Calculations on a single Al self-adatom on Al(111) under 1.5% biaxial compression with r²SCAN+rVV10 yield a d_min(adatom–Al) at the saddle point of the lowest-energy hopping path of 2.62 Å, a Δz from the clean surface's topmost atom, at the saddle point of the hop with the lowest activation energy of 1.99 Å and a magnitude of the Hirshfeld atomic spin population N↑ − N↓ of the adatom at the easiest hop's saddle point of 0.00 Bohr magnetons.